Calculations on a neutral Ge vacancy (5-fold site) in Hf3Ge3N8 in Imm2 (28-atom cell, from the pure elements) with SCAN (remark: doubtful: it includes the strain energy of another functional's geometry) yield a formation enthalpy of 3.49 eV. Calculations on a neutral O interstitial in Sr3CuFe2O6 in P4/mmm (48-atom cell, from the pure elements) with PBEsol yield a formation enthalpy of -2.59 eV. Calculations on a neutral vacancy on the Hf sublattice (site 2 of 2) in ordered Hf0.75Zr0.25O2 in Pmm2 (24-site supercell, all Δμ = 0 relative to the elemental phases) with SevenNet-l3i5 (machine-learned potential) yield a formation enthalpy of 16.37 eV. Calculations on neutral interstitial Li in cassiterite (tin dioxide) (Sn-rich case, periodic cell with 24 atoms) with r2SCAN yield a formation enthalpy of -0.46 eV. With LDA, we obtain for neutral antisite S on the Sn sublattice in TiSnS3Se in P3m1 (24-site supercell, all Δμ = 0 relative to the elemental phases) (remark: doubtful: it includes the strain energy of another functional's geometry) a formation enthalpy of 1.76 eV. With MACE-MPA-0 (machine-learned potential), we obtain for a neutral vacancy on the Ge sublattice in Ti5Ge3 in P63/mcm (Ge-rich case, periodic cell with 32 atoms) a formation enthalpy of 3.72 eV. Calculations on neutral interstitial Li in ordered InSe0.75S0.25 in P3m1 (32-site supercell, all Δμ = 0 relative to the elemental phases) with PBE+D3(BJ) (remark: doubtful) yield a formation enthalpy of -0.69 eV. With PBEsol+D3(BJ), we obtain for a neutral Cd-on-Te antisite (next to 1 Cd and 3 Zn) in CdZn2Te3 in P3m1 (24-atom cell, from the pure elements) (remark: doubtful: it includes the strain energy of another functional's geometry) a formation enthalpy of 3.42 eV. Calculations on a neutral native O interstitial in delafossite PdCoO2 in R-3m (28-site supercell, all Δμ = 0 relative to the elemental phases) with PBE (remark: doubtful) yield a formation enthalpy of 0.99 eV. With r2SCAN+D3(BJ), we obtain for neutral antisite P on the As sublattice (site 3 of 4) in Ga5AlP2As4 in Pm (24-site supercell, all Δμ = 0 relative to the elemental phases) (remark: doubtful: it includes the strain energy of another functional's geometry) a formation enthalpy of -0.14 eV. In the lab, Mo (bcc, Im-3m) shows a vacancy formation energy of 3.2 eV (quenching). Calculations on a neutral vacancy in body-centered cubic molybdenum (54-site supercell, all Δμ = 0 relative to the elemental phases) with PBEsol (remark: doubtful) yield a formation enthalpy of 3.12 eV. Calculations on a neutral vacancy on the N sublattice in Cu4BN2Cl in P4/mmm (32-site supercell, all Δμ = 0 relative to the elemental phases) with WC (remark: doubtful: it includes the strain energy of another functional's geometry) yield a formation enthalpy of 2.39 eV.